Simulation summary

According to DFT (PBEsol), Cs3KNa2P3H3 [R3] has an electron band mass of 0.31 m₀. At the hybrid DFT (HSE06) level, RbKAg2Te2 [P-3m1] shows an electron band mass of 0.13 m₀. According to DFT (r2SCAN), MgHgZn2Te4 [I-42m] has an electron band mass of 0.12 m₀. At the rVV10 level, an ultrathin sheet of Ca2PbI6 [P-31m] (2 layers thick) shows an electron band mass of 0.69 m₀. At the DFT (r2SCAN) level, SrPdTe [I41md] (remark: doubtful: the gap is so narrow that the bands may be inverted) shows an electron band mass of 0.82 m₀. At the DFT (r2SCAN) level, KNa2H3Cl6 [C2/m] shows an electron band mass of 0.47 m₀. At the HISS level, Ba4N2HBr [R-3m] shows an electron band mass of 0.73 m₀. At the r2SCAN+D3(BJ) level, an ultrathin sheet of Bi2PoSe2 [R3m] (thickness 1 layer) shows an electron band mass of 0.09 m₀.